DFT results

* hydroxylated α-Al2O3(0001), with 15.3 bridging OH per nm², C atom (in a molecule with no bond to the surface; bonded to 2 H, O and C; one of 4 alike) of intact adsorbed Si(OEt)4, coverage 0.73 per nm²: PBEsol ΔSCF on r²SCAN+rVV10 geometries (remark: not checked against measurements) core-level C 1s binding-energy shift (relative to C bonded to 2 H, O and C in gaseous Si(OEt)4) -0.89 eV
* SiO2 on 4H-SiC(0001) and (000-1), C atom (bonded to 4 Si at 1.79 to 1.86 Å; 2.8 Å from the defect's centre; 1.6 Å into the 4H-SiC from the interface at the Si face (0001) of 4H-SiC) at interstitial H (charge 0; spin moment 1 μB; 1.2 Å into the amorphous SiO2 from the interface at the Si face (0001) of 4H-SiC) in a stack: HSE06 ΔSCF (remark: atoms' shifts narrowly missed their lab check; one small model of the interface; the mean of any spin-split line) core-level C 1s binding-energy shift (relative to the same atom without the defect) 0.63 eV
* HfO2(-111) (monoclinic, clean surface), C atom (bonded to 3 H and Al, and to Hf of the surface) of intact adsorbed AlMe2(OiPr), at a coverage of 0.76/nm²: HSE06 ΔSCF on r²SCAN+rVV10 geometries (remark: not checked against measurements) core-level C 1s binding-energy shift (relative to C bonded to 3 H and Al in gaseous AlMe2(OiPr)) -0.77 eV
* bare NiSi(010), in the setting Pnma, whose b is the shortest axis, C atom (bonded to H, 2 C and Ru; one of 4 alike) of intact adsorbed Ru(EtCp)2, coverage 0.44 per nm²: RPBE ΔSCF on r²SCAN+rVV10 geometries (remark: not checked against measurements; the thin slab distorts; the surface is metastable, as it has a lower form; partly dissociated, with a bond stretched by over 18%) core-level C 1s binding-energy shift (relative to C bonded to H, 2 C and Ru in gaseous Ru(EtCp)2, a mean over 4 such atoms, after adding the adsorbate-free surface's work function) -0.51 eV
* low-cristobalite SiO2 (101) facet terminated by single silanols at 4.9/nm², C atom (in C5H7NiO2; bonded to O and 2 C; one of 2 alike) of the adsorbed product of the step O-H* + Ni(acac)2 → O-Ni(acac)* + Hacac, at a coverage of 0.61/nm²: PBEsol ΔSCF on r²SCAN+rVV10 geometries (remark: not checked against measurements; the product may have lower forms) core-level C 1s binding-energy shift (relative to C bonded to O and 2 C in gaseous Ni(acac)2) 0.66 eV
* clean (110) surface of tungsten, C atom (in C2H6Ga; bonded to 3 H and Ga, and to W of the surface) of the adsorbed product of the step GaMe3 → GaMe2* + Me*, at a coverage of 0.88/nm²: PBEsol ΔSCF on r²SCAN+rVV10 geometries (remark: not checked against measurements; the product may have lower forms) core-level C 1s binding-energy shift (relative to C bonded to 3 H and Ga in gaseous GaMe3, after adding the adsorbate-free surface's work function) -1.25 eV
* silicon (100) surface (2×1) whose dimers each carry one hydrogen atom and one NH2 group, with all the groups on the same side of the row, C atom (in C2H6In; bonded to 3 H and In; one of 2 alike) of the adsorbed product of the step N-H* + InMe3 → N-InMe2* + CH4, at a coverage of 0.85/nm²: r²SCAN ΔSCF on r²SCAN+rVV10 geometries (remark: not checked against measurements; the product may have lower forms) core-level C 1s binding-energy shift (relative to C bonded to 3 H and In in gaseous InMe3) -1.41 eV, initial-state part of the C 1s shift (relative to C bonded to 3 H and In in gaseous InMe3) -0.21 eV, final-state (screening) part of the C 1s shift (relative to C bonded to 3 H and In in gaseous InMe3) -1.20 eV
* OH-terminated m-ZrO2(-111) (4.5 bridging OH nm⁻²), C atom (bonded to 3 H and N; one of 8 alike) of intact adsorbed Hf(NMe2)4, at a coverage of 0.75/nm²: HSE06 ΔSCF on r²SCAN+rVV10 geometries (remark: not checked against measurements; a bond of the surface opens) core-level C 1s binding-energy shift (relative to C bonded to 3 H and N in gaseous Hf(NMe2)4, a mean over 8 such atoms) -1.07 eV
* amorphous InGaZnO4 with 6.9 OH per nm², C atom (in C12H33HfN4; bonded to 3 H and N; one of 4 alike) of reacted Hf(NEtMe)4 (turned into C12H33HfN4 (with H from the slab, on Ga and O)), coverage 0.43 per nm²: PBEsol ΔSCF on r²SCAN+rVV10 geometries (remark: not checked against measurements; one small patch, and a learned potential made the glass; the surface is metastable, as it has a lower form; other products may be lower) core-level C 1s binding-energy shift (relative to C bonded to 3 H and N in gaseous Hf(NEtMe)4, a mean over 4 such atoms) -0.75 eV
* bare (100) face of TiN, C atom (bonded to F, and to N and 2 Ti of the surface) of intact adsorbed CF, at a coverage of 0.86/nm²: PBEsol ΔSCF on r²SCAN+rVV10 geometries (remark: not checked against measurements; at best metastable, as a reacted form is lower) core-level C 1s binding-energy shift (relative to C bonded to 4 H in gaseous CH4, after adding the adsorbate-free surface's work function) -2.81 eV
* bare (10-10) face of GaN, C atom (bonded to H, O and 2 C) of intact adsorbed iPrOH, at a coverage of 1.01/nm²: HSE06 ΔSCF on r²SCAN+rVV10 geometries (remark: not checked against measurements; at best metastable, as a reacted form is lower) core-level C 1s binding-energy shift (relative to C bonded to H, O and 2 C in gaseous iPrOH) -0.49 eV
* bare Mo(110), C atom (bonded to N and 3 C; one of 2 alike) of intact adsorbed Mo(NtBu)2(NMe2)2, coverage 0.65 per nm²: r²SCAN ΔSCF on r²SCAN+rVV10 geometries (remark: not checked against measurements; at best metastable, as a reacted form is lower) core-level C 1s binding-energy shift (relative to C bonded to N and 3 C in gaseous Mo(NtBu)2(NMe2)2, after adding the adsorbate-free surface's work function) -0.30 eV, initial-state part of the C 1s shift (relative to C bonded to N and 3 C in gaseous Mo(NtBu)2(NMe2)2, after adding the adsorbate-free surface's work function) 1.46 eV, final-state (screening) part of the C 1s shift (relative to C bonded to N and 3 C in gaseous Mo(NtBu)2(NMe2)2, after adding the adsorbate-free surface's work function) -1.76 eV
* clean (0001) surface of ruthenium, C atom (in C8H8O2Ru; bonded to H, 2 C and Ru; one of 4 alike) of reacted tricarbonyl(1,3-cyclohexadiene)ruthenium (split into C8H8O2Ru (on Ru) and CO (on Ru)), at a coverage of 0.99/nm²: r²SCAN ΔSCF on r²SCAN+rVV10 geometries (remark: not checked against measurements; other products may be lower; a charge-transfer final state, so the main line may lie higher) core-level C 1s binding-energy shift (relative to C bonded to H, 2 C and Ru in gaseous Ru(chd)(CO)3, a mean over 4 such atoms, after adding the adsorbate-free surface's work function) -1.49 eV, final-state (screening) part of the C 1s shift (relative to C bonded to H, 2 C and Ru in gaseous Ru(chd)(CO)3, a mean over 4 such atoms, after adding the adsorbate-free surface's work function) -2.11 eV
* bare MgO(100), C atom (bonded to 3 H and C; one of 4 alike) of intact adsorbed Si(OEt)4, coverage 0.71 per nm²: HSE06 ΔSCF on r²SCAN+rVV10 geometries (remark: not checked against measurements) core-level C 1s binding-energy shift (relative to C bonded to 3 H and C in gaseous Si(OEt)4) -0.78 eV
* clean (0001) surface of titanium, C atom (in C6H12NSi2; bonded to H and Si, and to 3 Ti of the surface; one of 3 alike) of reacted SiMe3(NHSiMe3) (split into C6H12NSi2 (on Ti) and 7 × H (on Ti)), at a coverage of 0.84/nm²: r²SCAN ΔSCF on r²SCAN+rVV10 geometries (remark: not checked against measurements; other products may be lower) core-level C 1s binding-energy shift (relative to C bonded to 3 H and Si in gaseous SiMe3(NHSiMe3), after adding the adsorbate-free surface's work function) -2.79 eV, initial-state part of the C 1s shift (relative to C bonded to 3 H and Si in gaseous SiMe3(NHSiMe3), after adding the adsorbate-free surface's work function) 0.88 eV, final-state (screening) part of the C 1s shift (relative to C bonded to 3 H and Si in gaseous SiMe3(NHSiMe3), after adding the adsorbate-free surface's work function) -3.67 eV
* clean (111) surface of iridium, C atom (bonded to 3 H and N; one of 4 alike) of intact adsorbed Zr(NEtMe)4, at a coverage of 0.63/nm²: PBEsol ΔSCF on r²SCAN+rVV10 geometries (remark: not checked against measurements) core-level C 1s binding-energy shift (relative to C bonded to 3 H and N in gaseous Zr(NEtMe)4, a mean over 4 such atoms, after adding the adsorbate-free surface's work function) -0.59 eV